HfTi2Ni4Sb4 (I-42m), (001) surface, ending in 2 Ni over Sb, from the bulk band edges by HSE06 => ionization potential 4.5 eV
rhombohedral K$_{2}$LiAlF$_{6}$ (R-3m), (0001) surface, outermost layer half a plane of Li, subsurface KF$_{3}$, from the bulk band edges by HSE06 => E$_{vac}$ − E$_{CBM}$ -2.2 eV
4H-SiC, diffusion of the S$_\text{Si}$-Va$_\text{Si}$ complex, charge state +1, unpaired electrons: 1 by HSE06 (remark: this method missed its lab check) => activation energy for migration in the (0 0 1) plane 6.19 eV
Hg$_{2}$BeTe$_{3}$ (Cmc2$_{1}$), N$_\text{Te}$ defect, site 4a at 0 0.37 0.84, in the growth that favours it most by r²SCAN+rVV10 with HSE06 band edges => defect formation energy with E$_{F}$ halfway between the VBM and CBM 3.14 eV
SrCaMgSbAs (Cmc2$_{1}$), Ni$_\text{Mg}$ defect, in the growth that favours it most by r²SCAN+rVV10 with HSE06 band edges => formation energy at the VBM for charge state +3 2.02 eV, formation energy at the VBM for charge state +2 1.51 eV, formation energy at the VBM for charge state +1 1.25 eV, formation energy at the VBM for charge state 0 1.30 eV, formation energy at the VBM for charge state -1 2.11 eV, formation energy at the VBM for charge state -2 3.74 eV
ZnAl$_{2}$Se$_{4}$ (I-4), Va$_\text{Zn}$ defect by r²SCAN with HSE06 band edges => charge-state transition level (1-/2-) referenced to the VBM 1.49 eV, charge-state transition level (1-/2-) under the CBM 1.81 eV
Ca$_{2}$PtRhO$_{6}$ (C2/m), (010) surface, outermost layer Ca$_{2}$PtRhO$_{6}$, subsurface Ca$_{2}$PtRhO$_{6}$, from the bulk band edges by r2SCAN => ionization potential 4.5 eV
Mg$_{5}$Se$_{4}$S (Immm), Va$_\text{S}$ defect, in the growth that favours it most by r²SCAN with HSE06 band edges (remark: further charges may be stable) => formation energy at the VBM for charge state +2 -2.65 eV, formation energy at the VBM for charge state +1 -0.67 eV, formation energy at the VBM for charge state 0 1.55 eV
AlF$_{3}$ (Cmcm), (110) surface, outermost layer half a plane of Al$_{2}$F$_{2}$, subsurface 4 F, from the bulk band edges by HSE06 => ionization potential 12.9 eV
Mg5ZnO6 (C2/m), O vacancy, site 8j at 0.25 0.17 0.25, in the growth that favours it most by r²SCAN with HSE06 band edges (remark: further charges may be stable) => defect formation energy with E$_{F}$ halfway between the VBM and CBM 2.80 eV
AlTeSe4 (P2/m) by r²SCAN+rVV10 => E$_{f}$ -0.3 eV per atom
MgZr3C2 (P63/mmc), (10-11) surface, ending in Mg (out of MgZrC) over Zr, ZrC (out of MgZrC), Zr, C, MgC (out of MgZrC) and Zr by r2SCAN => workfunction 3.4 eV
NbIrS$_{4}$ (Pmn2$_{1}$), (001) surface, outermost layer S, subsurface S, S, S and Nb$_{2}$Ir$_{2}$, from the bulk band edges by HSE06 => ionization potential 6.4 eV
Zr$_{5}$AlSn$_{2}$ (I4/mcm), (110) surface, outermost layer Zr$_{2}$Sn$_{2}$, subsurface 2 Zr by r2SCAN => workfunction 4.1 eV
Cu$_{4}$Mo$_{5}$O$_{17}$ (P-1), (1-10) surface, outermost layer O, subsurface Cu, O and 2 O by r2SCAN => average surface stress (f$_{xx}$ + f$_{yy}$)/2 (positive in tension) -0.4 N/m
m-HfO$_{2}$, F$_\text{O}$-N$_\text{O}$ pair by HSE06 (remark: F_O–N_O(+6) may not be converged; shallow levels aren't counted) => highest charge state in which the defect is stable 6 e
Cu3Ta7O19 (P63/m), neutral Cu vacancy, Cu-rich by r2SCAN => unrelaxed E$_{form}$ 0.47 eV, ΔM$_{net}$ 1 μB
HfSnO$_{4}$ (Cmmm), Sn$_\text{i}$ defect by HSE06 (remark: further charges may be stable) => charge-state transition level (4+/2+) referenced to the VBM 2.87 eV, charge-state transition level (4+/2+) under the CBM 1.25 eV, charge-state transition level (2+/0) referenced to the VBM 3.75 eV, charge-state transition level (2+/0) under the CBM 0.37 eV
Sr$_{2}$TeF$_{2}$ (I4/mmm), H$_\text{i}$ defect, in the growth that favours it most by r²SCAN with HSE06 band edges => defect formation energy with E$_{F}$ halfway between the VBM and CBM 2.22 eV
Y3NbO7 (P-1), (102) surface, ending in O over O and O, from the bulk band edges by HSE06 => E$_{vac}$ − E$_{CBM}$ 3.0 eV
InCrF$_{6}$ (R-3), (11-20) surface, outermost layer F, subsurface F and F, from the bulk band edges by r²SCAN+U => ionization potential 9.2 eV
YVO$_{3}$ (Pnma), (100) surface, outermost layer 2 O, subsurface Y by r²SCAN+U => E$_{surf}$ 1.5 J m⁻²
Ba2SrO3 (Immm), Sr vacancy, in the growth that favours it most by r²SCAN with HSE06 band edges (remark: further charges may be stable) => defect formation energy with E$_{F}$ halfway between the VBM and CBM 0.49 eV
NaPb2IO6 (P21/c), (100) surface, ending in half a plane of Na over O by r2SCAN => average surface energy 0.44 J m⁻², mean tensile surface stress averaged over in-plane directions 0.5 N/m
Heusler Co$_{2}$VAl, (100) surface, outermost layer VAl, subsurface 2 Co by r2SCAN => workfunction 4.1 eV
C$_{10}$H$_{10}$N$_{8}$Ni (P-1), (110) surface, outermost layer H, subsurface half a plane of C$_{6}$H$_{4}$N$_{6}$, C, HN, C, H, Ni, H, N, CHN, H, CH, C$_{3}$HN$_{2}$, C$_{3}$HN$_{2}$, CH, H, CHN, N, H, Ni, H, C, HN, C, H, C$_{6}$H$_{4}$N$_{6}$, H, C and N, from the bulk band edges by r²SCAN+rVV10 => E$_{vac}$ − E$_{CBM}$ 3.3 eV
Rb2PbO3 (Pnma), Cr on Pb's site, in the growth that favours it most by r²SCAN with HSE06 band edges (remark: further charges may be stable) => defect formation energy with E$_{F}$ halfway between the VBM and CBM 1.02 eV
monazite-type BiPO$_{4}$ (P2$_{1}$/c), O$_\text{i}$ defect by DD-RSH-CAM => charge-state transition level (2+/0) referenced to the VBM 1.97 eV, charge-state transition level (2+/0) under the CBM 4.51 eV, charge-state transition level (0/2-) referenced to the VBM 3.65 eV, charge-state transition level (0/2-) under the CBM 2.84 eV
Ca$_{4}$GeSe$_{5}$ (I4), (100) surface, outermost layer GeSe, subsurface CaSe and, on the other side, outermost layer CaSe, subsurface CaSe and CaSe by r²SCAN+rVV10 => average surface energy 0.62 J m⁻², mean tensile surface stress averaged over in-plane directions 0.5 N/m
BaCuScS$_{3}$ (Cmcm), Va$_\text{Cu}$ defect by HSE06 => acceptor ionization energy (0/1-) 0.03 eV, charge-state transition level (0/1-) under the CBM 1.74 eV
CaP$_{2}$O$_{6}$ (Cc), Na$_\text{Ca}$ defect, site 4a at 0 0.05 0, in the growth that favours it most by r²SCAN with HSE06 band edges (remark: further charges may be stable) => defect formation energy with E$_{F}$ halfway between the VBM and CBM -0.37 eV
Zn$_{3}$(TeO$_{3}$)$_{2}$Cl$_{2}$ (C2/m) by r²SCAN+rVV10 => energy above the convex hull 46 meV atom⁻¹, E$_{coh}$ 3.64 eV per atom, density 4.65 g/cc, DFT+SOC formation energy -1.341 eV per atom